Simulation summary

crystal, symmetry, method, remark, ΔE_f [eV/atom]
Ti5NbN6, P-3m1, AM05, doubtful: it includes the strain energy of another functional's geometry, -1.94
cubic NbBaO3, -, r²SCAN+rVV10, doubtful: it includes the strain energy of another functional's geometry, -3.14
InCu2Ca, Pmma, HSE06, -, -0.26
Ca2SrNSb, P4/mmm, HSE06, -, -1.08